According to phonons alone in r2SCAN, at 300 K, NbBe₂C₂ in P3̄m1 has a mean free path of electrons at 300 K in r2SCAN of 5.0 nm.
According to phonons alone in r2SCAN, at 300 K, LiErHg₂ in Fm3̄m has a mean free path of electrons at 300 K in r2SCAN of 5.3 nm.
According to phonons alone in r2SCAN, at 300 K, Tb₂ReC₂ in Pnma has a mean free path of electrons at 300 K in r2SCAN of 6.2 nm.
At the phonons alone in r2SCAN, at 300 K level, Hf₂Te in C2/m shows a mean free path of electrons at 300 K in r2SCAN of 2.9 nm.
According to phonons alone in r2SCAN, at 300 K, ScNiC₂ in P4/nmm has a mean free path of electrons at 300 K in r2SCAN of 5.0 nm.
According to phonons alone in r2SCAN, at 300 K, Ta₄Be₂C₅ in P3̄m1 has a mean free path of electrons at 300 K in r2SCAN of 4.4 nm.
According to phonons alone in r2SCAN, at 300 K, NiCuBe₂ in Fm3̄m has a mean free path of electrons at 300 K in r2SCAN of 12.1 nm.
At the phonons alone in r2SCAN, at 300 K level, Lu₄Cu₃ZnSn₄ in P3m1 shows a mean free path of electrons at 300 K in r2SCAN of 10.8 nm.